When TiSiO4 (Cmmm) is calculated with r²SCAN, the directional harmonic mean hole mass ⟨1/mh*⟩⁻¹ is 1.848 m_e.
We ran PBEsol+D3 on CaCd2As2 (P-3m1) and found that its directional harmonic mean hole mass ⟨1/mh*⟩⁻¹ is 0.090 m_e.
When InP (-1.2% (001) biaxial strain) is calculated with LDA, the directional harmonic mean hole mass ⟨1/mh*⟩⁻¹ is 0.088 m_e. Measurements on unstrained InP (F-43m) find a hole mass of 0.64 m_e.
When SrPbZr2O6 (Pmm2) is calculated with PBE (remark: doubtful), the directional harmonic mean hole mass ⟨1/mh*⟩⁻¹ is 1.899 m_e.
When 10H-ZnS (+1.5% (0001) biaxial strain) is calculated with PBEsol, the directional harmonic mean hole mass ⟨1/mh*⟩⁻¹ is 0.363 m_e. Experiment gives unstrained ZnS (wurtzite, P63mc) a hole mass of 0.6 m_e.
When Pb2Se2VO8Cl (P21) (+0.75% shear deformation between [010] and [100]) is calculated with PBEsol (remark: doubtful), the directional harmonic mean hole mass ⟨1/mh*⟩⁻¹ is 6.370 m_e.
When HgZn7Se4S4 (Pm) (+1% biaxial strain in the (001) plane) is calculated with PBE, the directional harmonic mean hole mass ⟨1/mh*⟩⁻¹ is 0.301 m_e, the strain energy is 1.465 meV per atom and the average in-plane stress (tensile positive) is 1.160 GPa.
We ran PBEsol on SnWO5 (Pm) (+1.6% biaxial strain in the (001) plane, other dimensions held) and found that its directional harmonic mean hole mass ⟨1/mh*⟩⁻¹ is 2.066 m_e and its average in-plane stress (tensile positive) is 6.133 GPa.